| Formula | Space group | Case | Functional | Remark | Result |
|---|---|---|---|---|---|
| ZrB2 | P6/mmm | slip by 1/3[2-1-10] on (01-11), between atomic planes 1.45 Å apart | RPBE on r²SCAN geometries | not checked against measurements | unstable SFE with both in-plane and out-of-plane relaxation 2834 mJ/m² |
| Ru | P63/mmc | slip by 1/3[-12-10] on (10-10), under 3% compressive strain along the plane's normal, counting the work against that constant stress | RPBE on r²SCAN geometries | not checked against measurements | γ_us (normal relaxation only) 1499 mJ/m² |
| InP | F-43m | γ-line for a rigid shift of 1/2[1-10] on the (111) plane, in the shuffle set, under 3% compressive strain along the plane's normal, counting the work against that constant stress | r²SCAN | not checked against measurements | unstable SFE with both in-plane and out-of-plane relaxation 843 mJ/m²; normalised shear displacement at the peak of the γ-line, relaxed laterally and along the normal 0.5 |
| NbAs | I41md | slip by [1-10] on (001), between atomic planes 1.97 Å apart | PBEsol on r²SCAN geometries | not checked against measurements | γ_us (normal relaxation only) 1574 mJ/m² |
| Si | Fd-3m | γ-line for a rigid shift of 1/2[1-10] on the (111) plane, in the shuffle set, under 2% tensile biaxial strain in the plane | LDA on r²SCAN geometries | not checked against measurements | γ_us (normal relaxation only) 1555 mJ/m² |
| Ge | Fd-3m | slip by 1/2[1-10] on (110) | PBEsol on r²SCAN geometries | not checked against measurements | γ_us (normal relaxation only) 1282 mJ/m² |
| AlSb | F-43m | γ-line for a rigid shift of 1/2[1-10] on the (111) plane, in the shuffle set, with 10×10²⁰ free electrons per cm³ | HSE06 on r²SCAN geometries | not checked against measurements | unstable SFE with both in-plane and out-of-plane relaxation 632 mJ/m² |
| Cd | P63/mmc | γ-line for a rigid shift of 1/3[-12-10] on the (10-11) plane | r²SCAN | not checked against measurements | γ_us (normal relaxation only) 314 mJ/m²; fraction of the full slip at which the generalized stacking fault energy peaks, relaxed only along the normal 0.5; peak restoring shear stress from the GSFE curve, normal-only relaxation 3.56 GPa |
| Ag | Fm-3m | γ-line for a rigid shift of 1/6[11-2] on the (111) plane, under 3% tensile strain along the plane's normal, counting the work against that constant stress | r²SCAN | not checked against measurements | γ_us (normal relaxation only) 74.9 mJ/m²; fraction of the full slip at which the generalized stacking fault energy peaks, relaxed only along the normal 0.52; peak restoring shear stress from the GSFE curve, normal-only relaxation 1.35 GPa; generalized stacking fault energy (GSFE) at the end of the slip path, relaxed only normal to the fault plane 13.1 mJ/m² |
| SiC | P63mc | γ-line for a rigid shift of 1/3[-1100] on the (0001) plane, 4H polytype, in the glide set | HSE06 on r²SCAN geometries | not checked against measurements | γ_us (normal relaxation only) 3187 mJ/m²; generalized stacking fault energy (GSFE) at the end of the slip path, relaxed only normal to the fault plane 16.5 mJ/m² |
| InAs | F-43m | slip by 1/2[1-10] on (111), in the shuffle set, under 3% compressive strain along the plane's normal, counting the work against that constant stress | LDA on r²SCAN geometries | not checked against measurements | unstable SFE with both in-plane and out-of-plane relaxation 620 mJ/m² |
| GaN | P63mc | γ-line for a rigid shift of 1/3[1-100] on the (0001) plane, in the glide set, under 2% tensile biaxial strain in the plane | LDA on r²SCAN geometries | not checked against measurements | γ_us (normal relaxation only) 1752 mJ/m²; generalized stacking fault energy (GSFE) at the end of the slip path, relaxed only normal to the fault plane 47.1 mJ/m² |
| IrAl | Pm-3m | slip on (110) with slip vector [001] | LDA on r²SCAN geometries | not checked against measurements | γ_us (normal relaxation only) 1866 mJ/m² |
| Zr | P63/mmc | γ-line for a rigid shift of 1/3[1-100] on the (0001) plane, under 2% tensile biaxial strain in the plane | r²SCAN | not checked against measurements | γ_us (normal relaxation only) 376 mJ/m²; fraction of the full slip at which the generalized stacking fault energy peaks, relaxed only along the normal 0.67; peak restoring shear stress from the GSFE curve, normal-only relaxation 4.42 GPa; generalized stacking fault energy (GSFE) at the end of the slip path, relaxed only normal to the fault plane 302 mJ/m² |
| WC | P-6m2 | slip by 1/3[11-20] on (0001) | r²SCAN | not checked against measurements | γ_us (normal relaxation only) 4533 mJ/m²; fraction of the full slip at which the generalized stacking fault energy peaks, relaxed only along the normal 0.5; peak restoring shear stress from the GSFE curve, normal-only relaxation 54.92 GPa |
| GaAs | F-43m | γ-line for a rigid shift of 1/2[1-10] on the (111) plane, in the shuffle set, with 2×10²⁰ free electrons per cm³ | LDA on r²SCAN geometries | not checked against measurements | unstable SFE with both in-plane and out-of-plane relaxation 1033 mJ/m² |